Crystal & Symmetry & Case & Method & Result \\
\hline
MgTi$_2$O$_4$ & R3m, No. 160 & N substituting for O (site 4 of 4), site fraction 1/16 & GGA-PBEsol & mean density of states in a window of roughly ±0.4 eV centred on E$_F$ 0.444 states/eV per atom \\
La$_2$RhBi$_4$ & P$\bar{4}$m2, No. 115 & neutral Bi vacancy defect (site 1 of 3), 28-atom supercell & GGA-PBEsol & mean density of states in a window of roughly ±0.4 eV centred on E$_F$ 0.703 states/eV per atom \\
ZrInTe & P4/nmm, No. 129 & I substituting for Te, site fraction 1/8 & HSE06 & mean density of states in a window of roughly ±0.4 eV centred on E$_F$ 0.356 states/eV per atom \\
Rh$_4$Ni$_3$PtGe$_4$ & P$\bar{4}$3m, No. 215 & - & HSE06 & mean density of states in a window of roughly ±0.4 eV centred on E$_F$ 0.348 states/eV per atom; arithmetic mean of the Voigt and Reuss shear moduli 62.73 GPa; modulus of elasticity (Hill average) 169.7 GPa; ω$_{max}$(Γ) of the simulation cell 294.4 cm⁻¹; RhPtGe–RhNiGe mixing energy (F$\bar{4}$3m endmembers as reference) 11.43 meV/atom; VRH Poisson's ratio 0.353 \\
Ti$_4$Nb$_3$VN$_8$ & Cm, No. 8 & - & MS0 & mean density of states in a window of roughly ±0.4 eV centred on E$_F$ 0.411 states/eV per atom \\
Cr$_4$ZnGaS$_8$ & I$\bar{4}$m2, No. 119 & neutral Zn antisite on the S site (next to 3 Cr and 1 Zn), 28-atom supercell & HSE06 & mean density of states in a window of roughly ±0.4 eV centred on E$_F$ 0.148 states/eV per atom; spin polarization near the Fermi level 29.55 %; net spin magnetization integrated over the cell 26.52 μB; maximum local spin moment 3.404 μB \\
Sr$_2$CuAu$_3$Sn$_4$ & P1, No. 1 & - & WC & mean density of states in a window of roughly ±0.4 eV centred on E$_F$ 0.386 states/eV per atom \\
La$_2$Rh$_3$AuGa$_4$ & P$\bar{4}$m2, No. 115 & - & optB88-vdW & mean density of states in a window of roughly ±0.4 eV centred on E$_F$ 0.747 states/eV per atom \\